DFT results

Compound	System	Functional	Remark	IR band intensity per simulation cell (electric field along the surface normal) [km/mol]
Si(100)-(2×1), with one NH2 and one H on each dimer, and every NH2 on the same side of the row	band of the rock of CH3 bonded to N (mixed with the rock of CH3 bonded to C; the lower in wavenumber of 2 such; 6 modes per cell) at the reacting site after the step N-H* + Hf(NEtMe)4 → N-Hf(NEtMe)3* + HNEtMe, 1.2 nm² cell	PBEsol	not checked against measurements; the product may have lower forms	2.2